Computed values

[PBEsol+DMFT] FeGe2 [P42/mnm]: largest long-lived d-shell local moment in the paramagnetic state = 0.081 μ_B, max. instantaneous d moment = 1.638 μ_B, quasiparticle mass enhancement = 1.257
[DFT (PBEsol)] NiAs-type AlAs, tellurium-for-arsenic substitution (Te_As), 1 of 18 replaced (remark: doubtful): DOS within ~0.4 eV of EF = 0.181 states/eV per atom
[r2SCAN meta-GGA] Ti2Rh4Ni2B [I4/mmm], (101) surface, 4.4 Å film: average nearest-neighbor distance ⟨dNN⟩ = 2.103 angstrom, film thickness measured between the outermost atomic centers = 2.285 angstrom, shortest interatomic contact = 1.916 angstrom
[DFT-LDA] Nb5Ta2 [R-3m], (0001) surface plane, 19.9 Å thick film: work function Φ = 4.20 eV
[r2SCAN meta-GGA] AlScLa2O6 [P21/c], lead-for-aluminum substitution (Pb_Al), 1 of 4 replaced: net μ_spin per cell = 1 μ_B, maximum local spin moment = 0.217 μ_B
[DFT-LDA] schreibersite (NiFe2P), (100) surface plane, 8.9 Å thick film: DOS within ~0.2 eV of EF = 0.945 states/eV per atom, spin polarization P close to the Fermi level = -40.00 %, maximum local spin moment = 2.894 μ_B
[TM] Ga4AuPd3Sr2 [P-4m2]: DOS within ~0.4 eV of EF = 0.512 states/eV per atom
[MS1] Zr2AuAg [P4/mmm], neutral C interstitial, 32-atom cell: DOS within ~0.4 eV of EF = 0.942 states/eV per atom
[HISS] ScAuIn [P-6m2], (11-20) surface, 4.7 Å film (remark: doubtful): DOS within ~0.2 eV of EF = 0.895 states/eV per atom
[r²SCAN+D3(BJ)-ATM] Pt4Ag [R-3m], (10-11) surface, 4.8 Å film (remark: doubtful: it includes the strain energy of another functional's geometry): surface formation energy = 1.99 J/m²
[DFT (PBEsol)] Nb5Ba2O9 [P4/mmm], tungsten-for-niobium substitution (W_Nb) (5-fold site), 1 of 10 replaced: substitutional energy = 1.87 eV
[DFT (PBEsol)] VRb2F2Cl4 [C2/m], (110) surface plane, 5.6 Å thick film: maximum local spin moment = 0.765 μ_B